First-principles data

Task: estimate the r²SCAN+U result for TlBa2Cu2CmO7 in Pmm2.
Answer: main component V_zz of the EFG tensor at Cu -8.15 ×10²¹ V/m², electric field gradient asymmetry η at the copper nucleus 0.04, magnitude of e²qQ/h at the Cu site 43.4 MHz and highest nuclear quadrupole resonance frequency of copper 21.7 MHz

Q: What does r2SCAN give for Sr4SnRuO8 in P4/mmm?
A: The main component V_zz of the EFG tensor at Sn is -0.01 ×10²¹ V/m², the main component V_zz of the EFG tensor at Ru is -6.48 ×10²¹ V/m², the electric field gradient asymmetry η at the ruthenium nucleus is 0.00, the magnitude of e²qQ/h at the Ru site is 72.1 MHz and the highest nuclear quadrupole resonance frequency of ruthenium is 21.6 MHz.

Task: estimate the r2SCAN result for La2YAl2 in P4/mbm.
Answer: main component V_zz of the EFG tensor at Al -0.41 ×10²¹ V/m², electric field gradient asymmetry η at the aluminum nucleus 0.60, magnitude of e²qQ/h at the Al site 1.45 MHz and highest nuclear quadrupole resonance frequency of aluminum 0.411 MHz

Task: estimate the r2SCAN result for SrYAgS3 in P21/m.
Answer: main component V_zz of the EFG tensor at Y 2.12 ×10²¹ V/m² and electric field gradient asymmetry η at the yttrium nucleus 0.93